Simulation summary

4H-CSi, Mg_Si-P_C, 4H polytype, charge +1, nearly C3v symmetry, local vibrational mode: the 3rd highest of 3, mostly of atoms other than the defect's Mg, 2-fold degenerate, in a phonon gap
functional: HSE06 at r2SCAN's lattice
remark: its lab check passed, but had no case like this; the ground state's spin is unsure
harmonic wavenumber (96-site cell, one k-point): 702 cm-1

decomposition of TiI4* to TiI3* + I* over aluminum-terminated Al3Ti(110) with preadsorbed hydrogen (17.1 atoms/nm²), 1.4 nm² surface supercell
functional: optB88-vdW//rev-vdW-DF2
remark: the same calculation in rev-vdW-DF2 missed its lab check on clean surfaces' barriers; the search may have missed a lower arrangement of the layer
energy of the transition state relative to the gas-phase reactant: -1.48 eV
energy of the transition state less that on the clean surface, both relative to the gas: 0.85 eV

Si0.75Ge0.25(001) channel strained to Si with HfO2/SiO2 as gate dielectric, Si atom (bonded to 1 H at 1.48 Å and 3 Si at 2.32 to 2.35 Å; bonded to the added H; 4.7 Å into the Si0.75Ge0.25 from the Si0.75Ge0.25/SiO2 interface at the channel's upper face) at N on Si's site with added H (charge 0; 3.2 Å into the Si0.75Ge0.25 from the Si0.75Ge0.25/SiO2 interface at the channel's upper face) in a stack
functional: HSE06 ΔSCF
remark: atoms' shifts narrowly missed their lab check; one small model of the interface; the alloy is an ordered stand-in; the frozen core made Si's shifts 12% too large in test molecules
core-level Si 2p binding-energy shift (relative to the mean line inside the Si0.75Ge0.25 without the defect): -0.16 eV

Ni substituting for Al at the (112)[1-10] symmetric tilt grain boundary in θ-CuAl2, one solute atom per 0.83 nm²
functional: RPBE
remark: not checked against measurements; the fracture surfaces are metastable
Rice-Wang change in the work of separation per solute atom (negative if embrittling) (solute at its most stable site on either fracture surface): -0.22 eV

the transition state of the gas-phase ligand exchange InCl3 + GeH4 → InHCl2 + GeH3Cl, singlet path
functional: ωB97X-D3(BJ)
In-Cl distance (breaking bond): 2.45 Å
In-Cl Mayer bond order (breaking bond): 0.57
Ge-H distance (breaking bond): 1.88 Å
Ge-H Mayer bond order (breaking bond): 0.38
In-H distance (forming bond): 1.81 Å
In-H Mayer bond order (forming bond): 0.53

lone W ad-atom on Hf(0001)
functional: transition-state theory on r2SCAN+rVV10 with PBEsol's prefactor
remark: this method missed its lab check on barriers; functionals disagree on its spin; the slab's magnetism may be an artefact; only a scale, as the barrier is under 3 kT
rate per path of hopping in the easiest direction (100 °C): 1.1e+11 s⁻¹
rate per path of hopping in the easiest direction (250 °C): 2.4e+11 s⁻¹
rate per path of hopping in the easiest direction (400 °C): 3.8e+11 s⁻¹

V_As near the Al2O3/InAs(001) interface (In-terminated InAs), 2.0 Å into the InAs from interface 1, the upper cation-terminated (001) face of InAs against Al2O3, at a site bonded to 4 In, Fermi level at the VBM of InAs, against grey As
functional: HSE06
remark: one site in one model; a nearby site is lower; a lower state of another sort isn't counted; includes a wider rearrangement of the stack; the defect moves or rebonds away from this site; not converged with the cell's size; not checked against measurements
formation energy (charge +1): 0.75 eV

Ce-substituted anatase TiO2 (1 Ce on Ti sites per 16 formula units), stress-free, space group C2, the ideal anatase cell's axes a ≤ b
functional: r2SCAN+rVV10
remark: this method missed its lab check; the cell is polar, so this may be a frozen ferroelectric's response
soft-mode share of the ionic permittivity along c: 0.17

AlN(10-10) with 4.3 × 10¹⁴ OH cm⁻² replaced by Br, starting from one OH per top Al and one H per top N, surface unit cell of 0.93 nm²
functional: HSE06//r2SCAN+rVV10
remark: the starting surface has a lower form
shift of the vacuum level from the unmodified surface (against the potential deep in the slab): 1.03 eV

amorphous oxide with a metal composition of In:Ga:Zn = 3:2:1, In atom (bonded to 5 O; 3.09 Å from the defect) at an O vacancy (charge +2; the missing O was bonded to 1 In, 1 Ga and 1 Zn; nearest metals Ga at 2.2 Å, In at 2.5 Å, Zn at 2.6 Å, In at 3.1 Å and Ga at 3.5 Å)
functional: r2SCAN
remark: not checked against measurements; a learned potential made the glass; without the cell's charged background, about 0.2 eV higher per unit of positive charge; with the core hole its sign may differ
initial-state In 1s binding-energy shift (relative to its element's mean in the defect-free film): 0.49 eV
initial-state In 1s binding-energy shift (relative to the same atom without the defect): 0.06 eV

intermediate in the gas-phase formation of Zr(C2H5)2Cl2 and Zn(C2H5)Cl from Zr(C2H5)Cl3 and Zn(C2H5)2 via ligand exchange, off-path singlet with both the original and the newly formed bonds
functional: ωB97X-D3(BJ)
Zn-Cl distance (bond that the reaction forms): 2.42 Å
Zn-Cl Mayer bond order (bond that the reaction forms): 0.42

monoclinic HfO2 (space group P21/c), Lu on Hf's site next to Ti on Hf's site, charge -1
functional: r2SCAN
remark: such values missed their lab check
initial-state O 1s binding-energy shift from the perfect crystal (one atom 0.7 Å from the defect's centre): 0.12 eV
initial-state O 1s binding-energy shift from the perfect crystal (one atom 2.3 Å from the defect's centre): 0.01 eV
initial-state O 1s binding-energy shift from the perfect crystal (one atom 2.4 Å from the defect's centre): 0.07 eV
initial-state O 1s binding-energy shift from the perfect crystal (one atom 2.5 Å from the defect's centre): -0.37 eV
initial-state O 1s binding-energy shift from the perfect crystal (one atom 2.9 Å from the defect's centre): -0.54 eV
initial-state O 1s binding-energy shift from the perfect crystal (one atom 3.0 Å from the defect's centre, the lower in value of 2 sorts there): -0.41 eV